Computed values

| formula | symmetry | system | method | remark | result |
|---|---|---|---|---|---|
| amorphous InGaO_x (In/Ga = 3/1) | - | O atom (bonded to 3 In; 3.81 Å from the defect) at an O vacancy holding one H (charge +1; as H on metal; the missing O was bonded to 4 In; nearest metals In at 2.0 Å, In at 2.2 Å, In at 2.4 Å, In at 2.6 Å and In at 3.3 Å) | LAK on r²SCAN geometries | such values missed their lab check; a learned potential made the glass | nuclear quadrupole coupling constant C_Q of ¹⁷O 4.26 MHz |
| Pca2₁ Hf0.5Zr0.5O2 with 3.12% Zn on cation sites, compensated by vacancies on 1.56% of O sites | - | (001) growth plane, -2% biaxial strain, disorder represented by a single quasi-random Zr16Hf15ZnO63 supercell | r²SCAN+rVV10 | not checked against measurements | calculated band gap (counting any defect levels) 4.02 eV |
| antipolar orthorhombic Pbca Hf0.5Zr0.5O2 with cation fractions of 3.12% strontium and 6.25% tantalum | - | fully relaxed, single Zr15Hf14Ta2SrO64 SQS | HSE06 on r²SCAN+rVV10 geometries | not checked against measurements | relative energy with respect to the ferroelectric Pca2_1 phase -11.2 meV per formula unit |
| MoCl* → Mo* + Cl* step on Si-terminated Mo3Si(110) carrying a preadsorbed silicon density of 5.9 per nm² | - | lateral cell area: 1.35 nm² | harmonic transition-state theory on RPBE//rev-vdW-DF2 | the surface itself rearranges | log₁₀ of the forward rate constant kf (s⁻¹) at 200 °C 6.7; log₁₀ of the forward rate constant kf (s⁻¹) at 300 °C 7.8; log₁₀ of the forward rate constant kf (s⁻¹) at 400 °C 8.6 |
| uncovered (111) face of platinum | - | C atom (bonded to 3 H and C) of intact adsorbed acetic acid, 0.94 nm⁻² coverage | RPBE ΔSCF on r²SCAN+rVV10 geometries | the hole is probably overscreened in this small cell; a charge-transfer final state, so the main line may lie higher | C 1s binding energy (referenced to the Fermi level, calibrated to one measured line) 285.60 eV |
| P substituting for Cu at the Σ5 (310)[001] symmetric tilt grain boundary in θ-CuAl2 | - | number of solute atoms per unit GB area = 1.1 nm⁻² | RPBE | not checked against measurements; may include another fault beside the boundary | lowest segregation energy relative to the same kind of site in bulk CuAl2 (negative if bound) -0.41 eV |
| m-HfO2 | - | W_Hf–Si_Hf pair, charge +1, spin 1/2, about C1 symmetry, nucleus: Hf with 7 O at 2.06 to 2.28 Å, 3.43 Å from the atom with the most spin | PBEsol on HSE06 geometries | - | spin-up minus spin-down electron count in the atom's Voronoi cell 0.009 electrons |
| interstitial H near the interface of SiO2 on the polar faces of Al0.25Ga0.75N | - | 2.4 Å into the amorphous SiO2 from interface 1, the metal face, (0001), of Al0.25Ga0.75N against SiO2, bonded to 1 O at charge +1, bonded to 1 Al + 1 Si at charge -1 | HISS | one site in one model; its depth differs with its charge; the same calculation in HSE06 missed its lab check | thermodynamic charge-state transition energy (+1/-1) from the valence band top of Al0.25Ga0.75N 3.28 eV |
| the reaction Ir(C2H4)2(Cp)* → Ir(cyclo[CCHCHCHCH])(C2H4)2* + H* on Ir(211) | - | - | RPBE//rev-vdW-DF2 | the barrier may be far too high, as the path may not begin at the reactant's lowest pose; it probably has a faster way to split | apparent activation energy relative to the gas-phase reactant -0.93 eV |
| β-Ga2O3 | C2/m | Mo on Ga's site, charge +1, spin 1, on the Ga site with 6 O at a mean 2.00 Å, about C1 symmetry, nucleus: Ga with 6 O at 1.92 to 2.13 Å, 3.16 Å from the atom with the most spin | PBEsol on HSE06 geometries | - | ⁶⁹Ga quadrupole coupling constant 11.6 MHz; spin-up minus spin-down electron count in the atom's Voronoi cell 0.011 electrons |
| polar orthorhombic (Pca21) Hf0.75Zr0.25O2 with La on 12.5% of the cation sites and compensating vacancies on 3.12% of the O sites | - | stress-free, one quasi-random Hf21Zr7La4O62 cell, uniform polarization reversal with oxygen crossing the cation planes, through Pbcm | r2SCAN meta-GGA | not checked against measurements; includes an atom's hop to another site | activation barrier for ferroelectric switching 167.0 meV per formula unit; energy of the switched state referenced to the as-built state, dopants staying on the same sites 28.3 meV per formula unit; Ps along c (ΔP/2) 69.2 μC/cm2 |
| a-In–Ga–Zn–O with cation ratio In:Ga:Zn = 3:2:1 | - | O atom (bonded to 1 In, 2 Ga and 1 Zn; 3.16 Å from the defect) at interstitial H (charge -1; as H on metal; nearest metals In at 1.8 Å, In at 2.2 Å, Zn at 2.8 Å, In at 3.2 Å and Ga at 3.4 Å) | r2SCAN meta-GGA | such values missed their lab check; a learned potential made the glass; usually not the lowest form at this charge | nuclear quadrupole coupling constant C_Q of ¹⁷O -3.58 MHz; EFG tensor asymmetry 0.74 |
| amorphous Ga-Zn oxide (Ga:Zn = 1:1) | - | Zn atom (bonded to 5 O; 3.00 Å from the defect) at interstitial H (charge -1; as H on metal; nearest metals Ga at 1.6 Å, Zn at 2.2 Å, Ga at 2.5 Å, Zn at 2.9 Å and Zn at 3.0 Å) | LAK on r²SCAN geometries | such values missed their lab check; a learned potential made the glass; usually not the lowest form at this charge | C_Q (e²qQ/h) of ⁶⁷Zn -17.0 MHz |
| sapphire (Al2O3) | - | Mg_Al–C_Al pair, lowest-energy configuration for each charge state | r2SCAN meta-GGA | not checked against measurements | relaxation volume in charge state 0 5.3 Å³; formation energy sensitivity to equibiaxial tensile strain in the (001) plane for the defect with charge 0, ∂E_form/∂ε -40 meV/%; strain derivative of the defect formation energy for uniaxial stress along [100] (tensile strain positive), charge state 0, minimum over defect orientations -27 meV/%; rate of change of the formation energy with uniaxial-stress tensile strain along [100], q = 0, highest value over orientations -7 meV/% |
| a-InGaZnO4 (cooling rate 3 K/ps) | - | O atom (bonded to 2 In and 1 Ga; 3.99 Å from the defect) at an O vacancy with one H 3.7 Å away (charge -1; as H on metal; the missing O was bonded to 1 In, 1 Ga and 2 Zn; the metals nearest to the vacant site are Ga at 1.2 Å, Ga at 1.7 Å, Ga at 2.8 Å, Zn at 3.0 Å and In at 3.3 Å) | HSE06 on r²SCAN geometries | such values missed their lab check; a learned potential made the glass; it may ionize in a larger cell; metals trap two of the electrons, and in HSE06 such forms are almost never as stable as charge +1 | nuclear quadrupole coupling constant C_Q of ¹⁷O 5.03 MHz |
| amorphous In-Ga-Zn oxide (In:Ga:Zn = 1:2:1) | - | H atom (neighbours Zn at 1.71 Å (which has 3 O), In at 1.97 Å (5 O); nearest O at 2.79 and 2.79 Å) at an O vacancy holding one H (charge +1; as H on metal; the missing O was bonded to 2 In, 1 Ga and 1 Zn; nearest metals Zn at 2.0 Å, In at 2.2 Å, In at 2.3 Å, Ga at 2.5 Å and In at 3.3 Å) | LAK on r²SCAN geometries | such values missed their lab check, which had only other elements; a learned potential made the glass | electric quadrupole coupling constant C_Q of the ²H nucleus 0.042 MHz; EFG tensor asymmetry 0.80 |